First-principles data

compound & case & theory & remark & Bader charge of Ni at the start of migration [e] & total spin moment at the initial state (IS) of the hop [μ_B] & d$_{NN}$(Ni) in the initial state of migration [Å] & initial-state strain energy of the glass matrix for migration [eV] \\
\hline
Ni atom dissolved interstitially in amorphous In$_{2}$O$_{3}$ & charge +2, mean over cells & r2SCAN meta-GGA & a learned potential made the glass; charge or spin leaves the guest in some cells; an electronic state is unsure & 1.29 & 1 & 1.91 & 3.89 \\